First-principles data

r2SCAN-D4//PBE0-D3(BJ) predicts that the gas-phase reaction AlH3 → AlH + H2 (remark: not checked against measurements) has a ΔH^‡(298 K), single step of 245.8 kJ/mol.
CCSD(T)//PBE0-D3(BJ) predicts that the gas-phase reaction GeH4 + HF → GeH3F + H2 (remark: not checked against measurements; a structure keeps a stray imaginary mode; the barrier from the reactants' complex may be much higher) has a single-step enthalpy barrier at 298 K from separated reactants of 175.9 kJ/mol.
r2SCAN-D4//PBE0-D3(BJ) predicts that the gas-phase reaction SiHCl3 → SiCl2 + HCl (remark: not checked against measurements) has a ΔH^‡(298 K), single step of 266.7 kJ/mol.
PW6B95-D3(BJ)//ωB97X-D3(BJ) predicts that the gas-phase addition MoOCl3 + SiH4 → MoH(SiH3O)Cl3 (remark: not checked against measurements) has a 298 K activation enthalpy for the doublet channel measured from the separated-reactant asymptote of 62.2 kJ/mol.
PW6B95-D3(BJ)//ωB97X-D3(BJ) predicts that the gas-phase reaction Hf(CH3)2Cp2 + Si(OH)(NH2)3 → Hf(OSi(NH2)3)(CH3)Cp2 + CH4 (second reactant: a molecular model of a silanol on nitride; surface modeled: silicon nitride) (remark: not checked against measurements) has a singlet TS enthalpy relative to isolated reactants (T = 298 K) of 2.0 kJ/mol.
rev-vdW-DF2//PBE0-D3(BJ) predicts that the gas-phase reaction Ti(N(CH3)2)4 → TiH(N(CH3)2)3 + CH3NCH2 (remark: the same calculation in ωB97M-V missed its lab check on main-group barriers) has a ΔH‡_298 (single step) of 186.5 kJ/mol.
PW6B95-D3(BJ)//ωB97X-D3(BJ) gives the gas-phase reaction MoCl5 + Si(NH2)(OSiH3)3 → Mo(NHSi(OSiH3)3)Cl4 + HCl (second reactant: a molecular model of an amino group on oxide; surface modeled: silicon oxynitride) (remark: not checked against measurements) a 298 K activation enthalpy for the doublet channel measured from the separated-reactant asymptote of 0.1 kJ/mol.
PBE0-D3(BJ) gives the gas-phase reaction W(OEt)5 → WH(OEt)4 + MeCHO (remark: not checked against measurements; the saddle lies below the separated products) a ΔH^‡(298 K), single step of 166.4 kJ/mol and a single-step entropy of activation, ΔS‡, at 298 K and 1 bar of -8 J/(mol K).
ωB97M-V//ωB97X-D3(BJ) predicts that the protolytic elimination of HF from SiF4 + N2H4 to form SiF3NHNH2 in the gas phase (remark: this method missed its lab check on activation energies) has a singlet TS enthalpy relative to isolated reactants (T = 298 K) of 98.1 kJ/mol.
ωB97M(2)//PBE0-D3(BJ) gives the gas-phase reaction HCOOH → H2O + CO (remark: the same calculation in ωB97M-V missed its lab check on main-group barriers) a ΔH‡_298 (single step) of 278.6 kJ/mol.
optB88-vdW//PBE0-D3(BJ) gives the gas-phase reaction AlH2(dmap) → AlH(CH3N(CH3)CH2CH(CH2)O) + H2 (dmap: 1-dimethylamino-2-propoxide) (remark: the same calculation in ωB97M-V missed its lab check on main-group barriers) a ΔH‡_298 (single step) of 237.8 kJ/mol.
ωB97M-V//ωB97X-D3(BJ) predicts that the gas-phase reaction Al(CH3)3 + Si(OCH3)(OSiH3)3 → Al(OSi(OSiH3)3)(CH3)2 + C2H6 (second reactant: a molecular model of a methoxy group; surface modeled: silica) (remark: not checked against measurements) has a singlet TS enthalpy relative to isolated reactants (T = 298 K) of 163.7 kJ/mol.
CCSD(T)//PBE0-D3(BJ) gives the gas-phase reaction ZrCl3(NHEt) → ZrHCl3 + HN=CHMe (remark: not checked against measurements; the saddle lies below the separated products) a ΔH^‡(298 K), single step of 163.0 kJ/mol.
CCSD(T)//PBE0-D3(BJ) predicts that the gas-phase reaction ZnMe(nBu) → ZnHMe + C4H8 (C4H8: 1-butene) (remark: not checked against measurements) has a ΔH^‡(298 K), single step of 177.6 kJ/mol.
r2SCAN-D4//PBE0-D3(BJ) predicts that the gas-phase reaction Se(NHMe)2 → SeH(NHMe) + HN=CH2 (remark: not checked against measurements) has a ΔH^‡(298 K), single step of 172.1 kJ/mol.
PW6B95-D3(BJ)//ωB97X-D3(BJ) predicts that the gas-phase reaction Hf(CH3O)(MeCp)2(CH3) + cyclo[CH2SiH2CH2SiH2] → Hf(CH2SiH2CH2SiH2CH3)(CH3O)(MeCp)2 (second reactant: a molecular model of a carbosilane ring of two Si; surface modeled: a low-k organosilicate) (remark: not checked against measurements; another of the model's groups binds in the highest saddle, which may lie too low) has a singlet TS enthalpy relative to isolated reactants (T = 298 K) of 149.5 kJ/mol.
ωB97M-V//PBE0-D3(BJ) gives the gas-phase reaction NbCl5 + H2 → NbHCl4 + HCl (remark: not checked against measurements) a single-step enthalpy barrier at 298 K from separated reactants of 108.8 kJ/mol, a single-step Gibbs energy of the transition state relative to separated reactants at 298 K and 1 bar of 142 kJ/mol, a single-step Gibbs energy of the transition state relative to separated reactants at 500 K and 1 bar of 165 kJ/mol and a single-step Gibbs energy of the transition state relative to separated reactants at 700 K and 1 bar of 190 kJ/mol.
ωB97M-V//PBE0-D3(BJ) predicts that the gas-phase reaction SbMe3 + NH3 → SbMe2(NH2) + CH4 (remark: not checked against measurements; the barrier from the reactants' complex may be much higher) has a single-step enthalpy barrier at 298 K from separated reactants of 193.9 kJ/mol, a single-step Gibbs energy of the transition state relative to separated reactants at 298 K and 1 bar of 235 kJ/mol, a single-step Gibbs energy of the transition state relative to separated reactants at 500 K and 1 bar of 262 kJ/mol and a single-step Gibbs energy of the transition state relative to separated reactants at 700 K and 1 bar of 290 kJ/mol.
CCSD(T)//PBE0-D3(BJ) gives the gas-phase reaction BH2(NiPr2) → BH + HNiPr2 (remark: not checked against measurements; the saddle lies below the separated products) a ΔH^‡(298 K), single step of 433.3 kJ/mol.
r2SCAN-D4//ωB97X-D3(BJ) predicts that the gas-phase oxidative addition IrCp + H2 → IrH2Cp (remark: the same calculation in ωB97M-V missed its lab check on activation energies; a lower saddle may exist; strong spin-orbit coupling is left out) has an activation enthalpy ΔH‡ at 298 K for the triplet pathway from isolated reactants of -0.8 kJ/mol.
PBE0-D3(BJ)//ωB97X-D3(BJ) gives the gas-phase reaction Ru(chd)(CO)2 + Si(OH)2(OSiH3)2 → RuH(OSi(OH)(OSiH3)2)(chd)(CO)2 (second reactant: a molecular model of a geminal silanol; surface modeled: silica; chd: 1,3-cyclohexadiene) (remark: not checked against measurements) a singlet TS enthalpy relative to isolated reactants (T = 298 K) of 66.1 kJ/mol.
ωB97M-V//ωB97X-D3(BJ) gives the addition reaction WOCl4 + HI → W(OH)Cl4I in the gas phase (remark: not checked against measurements) a singlet TS enthalpy relative to isolated reactants (T = 298 K) of 107.3 kJ/mol.
PW6B95-D3(BJ)//ωB97X-D3(BJ) gives the gas-phase silylation Rh(CH2CHCHCH2)Cp + SiH4 → Rh(CH2CHCHCH2)(SiH3) + CpH (remark: not checked against measurements; the saddle lies below the separated products; part of the path wasn't followed, so the barrier may be higher; a far lower saddle may exist) a singlet TS enthalpy relative to isolated reactants (T = 298 K) of 124.2 kJ/mol.
PBE0-D3(BJ) gives the gas-phase reaction As(NMe2)3 + H2O → As(NMe2)2(OH) + HNMe2 (remark: not checked against measurements; the barrier from the reactants' complex may be much higher) a single-step enthalpy barrier at 298 K from separated reactants of 66.5 kJ/mol and an entropy of activation at 298 K and 1 bar (elementary step, from separated reactants) of -157 J/(mol K).
PW6B95-D3(BJ)//ωB97X-D3(BJ) predicts that the gas-phase ligand-exchange reaction SiCl(CH3)3 + Si2H6 → SiH(CH3)3 + SiH3SiH2Cl (remark: not checked against measurements) has a singlet TS enthalpy relative to isolated reactants (T = 298 K) of 173.1 kJ/mol.
r2SCAN-D4//PBE0-D3(BJ) predicts that the gas-phase reaction B(OMe)3 + HF → BF(OMe)2 + MeOH (remark: not checked against measurements; the barrier from the reactants' complex may be much higher) has a single-step enthalpy barrier at 298 K from separated reactants of 56.6 kJ/mol.
PW6B95-D3(BJ)//ωB97X-D3(BJ) gives the gas-phase reaction HfI4 + SiH(OSiH3)3 → Hf(Si(OSiH3)3)I3 + HI (second reactant: a molecular model of a hydride; surface modeled: silica) (remark: not checked against measurements; the saddle lies below the separated products; another of the model's groups binds in the highest saddle, which may lie too low) a singlet TS enthalpy relative to isolated reactants (T = 298 K) of 161.2 kJ/mol.
ωB97M(2)//PBE0-D3(BJ) gives the gas-phase reaction Mo(OEt)6 + H2O → Mo(OH)(OEt)5 + EtOH (remark: not checked against measurements; the barrier from the reactants' complex may be much higher) a single-step enthalpy barrier at 298 K from separated reactants of 58.5 kJ/mol.
ωB97M-V//ωB97X-D3(BJ) gives the gas-phase ligand exchange Nb((CH3)3CN)(N(CH3)2)3 + SiH2Cl2 → Nb((CH3)3CN)(N(CH3)2)2Cl + SiH2ClN(CH3)2 (remark: not checked against measurements) a singlet TS enthalpy relative to isolated reactants (T = 298 K) of -6.4 kJ/mol.
PBE0-D3(BJ) predicts that the gas-phase reaction Sb(OiPr)3 + H2O → Sb(OH)(OiPr)2 + iPrOH (remark: not checked against measurements; the barrier from the reactants' complex may be much higher) has a single-step enthalpy barrier at 298 K from separated reactants of 25.5 kJ/mol and an entropy of activation at 298 K and 1 bar (elementary step, from separated reactants) of -165 J/(mol K).
r2SCAN-D4//PBE0-D3(BJ) predicts that the gas-phase reaction Ta(NtBu)Et3 → Ta(NtBu)HEt2 + C2H4 (remark: not checked against measurements; the saddle lies below the separated products) has a ΔH^‡(298 K), single step of 118.0 kJ/mol.
CCSD(T)//PBE0-D3(BJ) gives the gas-phase reaction ZrI4 + H2O → ZrI3(OH) + HI (remark: not checked against measurements; the barrier from the reactants' complex may be much higher) a single-step enthalpy barrier at 298 K from separated reactants of 29.4 kJ/mol.